First-principles data

Formula  Case  Method  Remark  Quadrupole coupling C_Q of ¹⁷O [MHz]
low-density amorphous structure of InGaZnO4 at 5.53 grams per cubic centimetre  O atom (bonded to 1 In, 1 Ga and 1 Zn at 1.82 to 2.09 Å), no defects, quench #3  r2SCAN with semicore states  such values missed their lab check; a learned potential made the glass  4.77